DFT results

alpha-PbO2-type MgH₂, under biaxial strain of +1% in the (001) plane by vdW-DF-cx → computed smallest valence-to-conduction band gap at the same k-point 3.872 eV
WMoTe4 (P-6m2) by rev-vdW-DF2 → Voigt–Reuss–Hill shear modulus 26.09 GPa, isotropic Young's modulus in the Voigt–Reuss–Hill (VRH) scheme 63.96 GPa, C11 125.8 GPa, C12 32.41 GPa, C13 11.50 GPa
Co₃Pt₂Ni₃ (Pm), +4.5% [010] uniaxial strain by EAM (force field) → volume per atom 12.1 Å^3/atom
YAlO₃ (R3̄c), under an applied pressure of 2 GPa by GW (G₀W₀@PBEsol) → computed smallest valence-to-conduction band gap at the same k-point 7.303 eV
ZrAlFe₄ (Pmma), FM state by PW91 → net magnetization 1.00 μB/atom
ordered Ga₀.₇₅Al₀.₂₅As (Amm2) by DFT (LDA) (remark: without LO-TO splitting) → highest-frequency Γ mode without LO–TO splitting 370 cm^-1
C36 TiCo2 (P63/mmc), +2% uniaxial strain along [0001], other dimensions held by DFT-PBEsol → average nearest-neighbor distance 2.445 angstrom, shortest center-to-vertex distance in the Ti coordination polyhedron 2.711 angstrom, longest Ti–neighbour distance in the first coordination sphere 2.889 angstrom
ilmenite TiFeO₃ (R3̄), +2.4% biaxial strain parallel to (0001), zero out-of-plane strain by DFT (LDA) → net magnetization 0.80 μB/atom